DFT results

Formula, Space group, Theory, Mass-specific isochoric heat capacity at 298 K [J/g·K]
BaTeSe, Cc, r2SCAN+rVV10, 0.213
Y2MnO4(AsO4), I-4m2, r2SCAN+U, 0.509
FeC4O4·2H2O, R-3, r2SCAN+U+rVV10, 0.940
lanarkite-type Pb2O(SeO4), -, r2SCAN, 0.278
Zr(AsO4)F, C2/m, r2SCAN, 0.516
Ca(H2PO4)2·H2O, P-1, r2SCAN+rVV10, 0.920
Li2BeSiO4, C2221, r2SCAN, 1.06
RbCaBr3 (rubidium calcium bromide), Pnma, r2SCAN+rVV10, 0.333
magnesium zinc selenide (MgZn7Se8), F-43m, r2SCAN, 0.338
sodium platinum oxide (Na2PtO3), Fddd, r2SCAN, 0.406
sodium tin antimonide (Na8SnSb4), Fd-3m, r2SCAN+rVV10, 0.398
LaCuOS, P4/nmm, r2SCAN, 0.358